(100) CdSb2 surface [Pna2_1], slab thickness = 11.3 Å | PET-OMAD-S (machine-learned potential) | specific surface energy: 0.25 J m⁻²
Cd3SSeTe [Imm2], (100) surface, 8.9 Å film | revTPSS (remark: doubtful: it includes the strain energy of another functional's geometry) | specific surface energy: 0.25 J m⁻²
Ca2PdCd [Amm2], (010) surface, 4.2 Å film | PBE | specific surface energy: 0.57 J m⁻²
MoGeSi [I4mm], (110) surface, 7.0 Å film | optB88-vdW (remark: doubtful: it includes the strain energy of another functional's geometry) | specific surface energy: 1.94 J m⁻²